Compound & Space group & Case & Functional & Remark & Result \\
\hline
Mn$_{6}$Al$_{11}$Tl & C2/m & close dopant pair & HSE03 & not the ground state; doubtful: it includes the strain energy of another functional's geometry & pair interaction energy (negative = attractive) -0.275 eV \\
Sb$_{3}$Se$_{2}$ & R$\bar{3}$m & sulfur replacing selenium (S$_{Se}$), 1/14 substitution & DFT (LDA) & - & mean density of states in a window of roughly ±0.4 eV centred on E$_{F}$ 0.521 states/eV per atom \\